{"compound": "AgSc2O2(PO4)", "space_group": "No. 14", "method": "r2SCAN+rVV10", "V/N [Å³ per atom]": 12}
{"compound": "SiSe", "space_group": "No. 160", "method": "HSE06", "theoretical Eg (direct) [eV]": 0.28, "bandgap calculated with spin–orbit coupling (SOC) [eV]": 0.09}
{"compound": "Fe13V8O32", "space_group": "C2/m", "method": "r2SCAN", "maximum local magnetic moment [Bohr magnetons]": 3.78, "net magnetization [T]": 0.08, "abs((N_↑ − N_↓)/(N_↑ + N_↓)) at EF [%]": 52, "E(lowest non-FM order) − E(FM) [meV per magnetic atom]": -198}
{"compound": "Zn3Sc2N4", "space_group": "No. 194", "method": "r2SCAN", "heat of formation [eV/atom]": -1.0}
{"compound": "Fe2Ti4N3", "space_group": "No. 123", "system": "double counting: fixed, bands: r2scan, kelvin: 600", "method": "r2SCAN+DMFT at 600 K with a fixed double counting, paramagnetic", "paramagnetic DMFT band gap [eV]": 0.0, "DMFT quasiparticle mass enhancement m*/mb": 1.18, "γ per formula unit (DMFT) [mJ/(mol K²)]": 2.9, "largest long-lived local moment of the paramagnet along a single axis from dynamical mean-field theory [Bohr magnetons]": 0.06, "max. local √⟨m_z²⟩ (DMFT) [Bohr magnetons]": 1.59}
{"compound": "YAl3Se6", "space_group": "No. 1", "method": "r2SCAN+rVV10", "density [g/cm³]": 4.11, "energy relative to the most stable decomposition products [meV per atom]": 18, "cohesive energy per atom [eV/atom]": 4.46}
{"compound": "KHgP", "space_group": "P63/mmc", "method": "HSE06", "theoretical bandgap [eV]": 0.0}
{"compound": "Ca2Cu3ZnMn2Se8", "space_group": "Cm", "method": "r2SCAN", "magnetic moment per atom [μB per atom]": 0.0}